First-principles data

Calculations on orthorhombic SnBaGe2 (space group Cmcm, orthorhombic) with LDA yield an average distance between Ge and its 10 nearest neighbours of 3.138 Å.